First-principles data

formula; space group; system; observed; method; remark; result
As₂S₃; P3₁, no. 144; -; -; r2SCAN+rVV10; -; magnetic moment per atom 0.00 μB per atom
Re₂B₃; R-3m, no. 166; -; -; r2SCAN+rVV10; -; "ρ 14.02 g/cm^3; formation energy ΔEcp relative to the most competing phases 148 meV atom⁻¹; cohesive energy of the solid 7.26 eV atom⁻¹; density of states at the Fermi energy 0.37 per eV per atom"
orthorhombic Lu₂W₃O₁₂; -; -; -; r2SCANh, of the electrons alone, at long wavelengths; -; "birefringence δ 0.019; n 1.631"
BeTe; F-43m; -; -; a fit to the RPA's screening (on r2SCAN's bands); -; inverse screening length 1.21 Å⁻¹
GaGe; P-3m1, no. 164; -; -; G₀W₀@r2SCAN; -; "G0W0 electron lifetime at 2 eV 5.6 fs; G0W0 electron inelastic mean free path at 2 eV 4.7 nm; G0W0 electron inelastic mean free path at 5 eV 2.0 nm; G0W0 hole lifetime at 2 eV 6.2 fs; hot-hole inelastic mean free path λh at 2 eV from one-shot GW 4.8 nm"
ScZrN₂; R-3m, no. 166; -; -; r2SCAN; -; "elastic shear modulus 174 GPa; E 419 GPa"
HfGeS₄ (001) surface; C2/m, no. 12; -; -; r2SCAN; -; ionization potential 6.97 eV
Pt₃Ge₂Sb; P2₁, no. 4; -; -; r2SCAN; -; magnetic moment per atom 0.00 μB per atom
antifluorite Li₂S; -; -; -; HSE06; -; theoretical lowest direct bandgap 5.35 eV
Lu2Ge3O9; P213; compare: mixture; -; RPBE; -; "V0 (RPBE) 16.22 Å3/atom; E_form (GGA-RPBE) -2.194 eV atom⁻¹"
SiO₂S; R-3m, no. 166; -; -; HSE06; -; theoretical band gap 4.03 eV
HgGe₅Si₂SbAs; P3m1, no. 156; -; -; HSE06; -; theoretical lowest direct bandgap 0.40 eV
HfS2; P63/mmc; start: HSE06; HfS2 (P-3m1): band gap 1.96 eV (indirect); GW (G₀W₀@HSE06); -; theoretical band gap 1.33 eV
NbTc₂Ge; Fm-3m, no. 225; -; -; r2SCAN; -; atomic volume 15.0 Å3/atom
KWO₃; Pm-3m, no. 221; -; -; r2SCAN+rVV10; -; bulk modulus K 231 GPa
Sr₂AgInAsPH₂; R3m, no. 160; -; -; r2SCAN; -; bulk modulus K 47 GPa
LiDy₄Al₂TaO₁₂; P-1, no. 2; -; -; HSE06; 4f levels left out; theoretical lowest direct bandgap 5.75 eV
Ca₉Zr₅Sn₄N₁₈; C2/m, no. 12; carriers: electrons; -; HSE06 with spin-orbit coupling where it matters, over all directions; -; electron effective mass 0.43 mₑ
K₈Bi₃Ta₅O₂₄; R3m, no. 160; -; -; HSE06; -; "ρ 7.00 g/cm^3; formation energy ΔEcp relative to the most competing phases 34 meV atom⁻¹"
NaYSnTe₃; Imm2, no. 44; temperature: 600, bands: hse06, carriers: holes, doping: 19; -; AMSET without the carriers' screening of phonons (r2SCAN's bands fitted to HSE06's, with spin-orbit coupling); -; "AMSET-predicted Seebeck coefficient α at nh = 10¹⁹ cm⁻³ and T = 600 K 375 μV K⁻¹; AMSET-calculated p-type power factor maximized over carrier concentration at 600 K 16.7 μW/(cm K²); p-type PF_max (AMSET, best axis, 600 K) 46.4 μW/(cm K²); best-to-worst-axis S²σ ratio at 600 K from AMSET, at the hole concentration that maximises the best-axis S²σ 30.5; maximum p-type thermoelectric figure of merit at 600 K (assumed κL) 0.53"
CuHgO₂; P2₁/c, no. 14; -; -; r2SCAN+U; -; "largest site-resolved magnetic moment 0.65 Bohr magnetons; magnetisation μ0M 0.00 T; ferromagnetic stabilization energy relative to the lowest competing magnetic order -15 meV per magnetic atom"
Sr₂Mg₂As₃; C2/m, no. 12; -; -; r2SCAN+rVV10; -; bulk modulus K 51 GPa
Sc7Ti2TaN10; P2/m; (10-3) surface; -; r2SCAN; -; surface energy γ 1.48 J/m^2
Ti₅O₉(SO₄); P-1, no. 2; -; -; HSE06, of the electrons alone, at long wavelengths; -; "n 2.057; birefringence δ 0.269"
CuMg₂Se₆; Pnnm, no. 58; wavelength: 555, thickness: 200; -; r2SCAN+rVV10; -; "smallest principal value of ħω_p 1.90 eV; intermediate principal plasma energy normalized to the largest 0.91; R at 555 nm 24 %; Q_LSP (−ε′/ε″) at 555 nm 0.00; L* 56; CIE a* 3"
InTe; Fm-3m, no. 225; -; -; r2SCAN; -; "elastic shear modulus 15 GPa; E 41 GPa"
Ba₄La₄AlTi₇O₂₁N₃ (104) surface; P1, no. 1; -; -; r2SCAN; -; surface energy γ 1.22 J/m^2
Mg₄HgS₅; R3m, no. 160; -; -; r2SCAN; -; atomic volume 23.3 Å3/atom
Ga₂AlP₃; P3m1, no. 156; -; -; PBEsol, with the gap widened to HSE06's; -; "ion-clamped dielectric constant (Eg increased to the HSE06 value) 9.0; total (electronic + ionic) dielectric constant with the gap shifted to that of HSE06 11.2"
YAc₃Be₄O₁₀; P1, no. 1; -; -; r2SCAN; -; "high-frequency dielectric constant 3.98; frequency of the lowest-lying optic mode at the zone centre 69 cm-1; wavenumber of the highest vibrational mode at the Brillouin zone center with TO–LO splitting 918 cm-1; mean infrared-active phonon frequency 149 cm-1"
MnTiO4; Cmmm; element: Mn; -; PBEsol+U+V (U and V by linear response); -; largest atomic magnetic moment from PBEsol+U+V 2.80 Bohr magnetons
orthorhombic AgNbO₃; Pbcm, no. 57; -; -; r2SCAN; -; "a-axis lattice thermal conductivity at 300 K (r2SCAN, phonon BTE) 2.13 W/(m K); lattice contribution to the thermal conductivity along b at 300 K (Boltzmann transport, r2SCAN meta-GGA) 2.22 W/(m K); lattice contribution to the c-axis thermal conductivity at 300 K from Boltzmann transport theory at the r2SCAN level 4.05 W/(m K); r2SCAN BTE mean free path Λ50 at 50% thermal conductivity accumulation at 300 K 4.2 nm; mean κ_lat at 300 K with no phonon–isotope scattering (r2SCAN phonon BTE) 2.82 W/(m K); τ_4ph⁻¹/τ_tot⁻¹ for heat-carrying modes (r2SCAN-BTE, T = 300 K) 11.9 %"